Calculated properties

formula; symmetry; theory; remark; energy of mixing from CdIn2O4 and CdSc2O4 in the Fd-3m structure [meV/atom]
rhombohedral Cd2ScIn3O8; No. 166; WC; doubtful: it includes the strain energy of another functional's geometry; 20.15